DFT results

Formula & Symmetry & lab value & Functional & Remark & Formation energy [eV atom⁻¹] \\
\hline
Au₂CdGeSe₂Te₂ & Fmm2 & - & SG4 & doubtful: it includes the strain energy of another functional's geometry & -0.07 \\
Zn4CdS3Se2 & R3m & - & PBEsol & - & -0.47 \\
ScAu₆Zn & P4/mmm & - & LDA & - & -0.33 \\
SrRh4P3 & P4/mmm & - & rSCAN & doubtful: it includes the strain energy of another functional's geometry & -0.96 \\
In₃AlSb₄ & C2/c & - & r2SCAN & doubtful: it includes the strain energy of another functional's geometry & -0.01 \\
Ni₂AuCuSn₄ & P312 & - & r2SCAN+rVV10 & - & -0.17 \\
MgTiBr₆ & R3̄ & - & LDA & doubtful: it includes the strain energy of another functional's geometry & -1.56 \\
ScAgNiGa & F4̄3m & - & TM & doubtful: it includes the strain energy of another functional's geometry & -0.36 \\
Si₂CSn & Ama2 & - & MACE-MPA-0 (machine-learned potential) & - & 0.31 \\
Na₃TaS₄ & I4̄2m & - & MACE-MPA-0 (machine-learned potential) & - & -1.14 \\
HfPdCoGa & F4̄3m & - & rMS-RPBEl & - & -0.64 \\
V₅MoRu₄ & P4/mmm & - & MACE-MPA-0 (machine-learned potential) & - & -0.24 \\
Mo₂B & P3̄1m & Mo2B (tetragonal, I4/mcm): formation enthalpy -106.8 kJ/mol & SevenNet-l3i5 (machine-learned potential) & - & -0.22 \\
C13H6F4O4Te & P212121 & - & r2SCAN+D3(BJ) & - & -0.47 \\
Cs₃TaSe₃Te & Cmc2₁ & - & PET-OMat-S (machine-learned potential) & - & -1.10 \\
Ga₄AlAsSb₄ & Imm2 & - & PET-OMat-S (machine-learned potential) & - & -0.16 \\